First-principles data

freestanding (111)-oriented monoclinic Hf0.5Zr0.5O2 (P21/c) thin film with a thickness of 5 cation layers, Hf and Zr in alternate planes, with 1 × (O replaced by 2 Cl) on each face per 49 Å² cell
functional: one-shot HSE06 on r2SCAN+rVV10 orbitals and geometries
remark: this method missed its lab check; the k-mesh can miss a band edge
ionization energy from the bulk VBM averaged over both surfaces: 9.05 eV

freestanding (011)-oriented monoclinic ZrO2 (P21/c) thin film with a thickness of 8 cation layers, at +1.5% biaxial strain, bare
functional: r2SCAN+rVV10
remark: not checked against measurements; the k-mesh can miss a band edge
mean ionization potential (IP) of the top and bottom surfaces: 6.22 eV
electron affinity averaged over both surfaces: 2.15 eV
theoretical E_g (counting any surface states): 4.07 eV